Computed values

tetragonal yttrium manganese ruthenium silicide Y2Mn3RuSi4 [P-4m2] by HSE => mean density of states in a window of roughly ±0.2 eV centred on EF 0.331 states/eV per atom, electron spin polarization in an energy window around EF -32.38 %, highest spin magnetic moment among all atomic sites 4.075 μ_B
trigonal RbFeO6I [P312], under 5 GPa by AM05+U => highest spin magnetic moment among all atomic sites 3.830 μ_B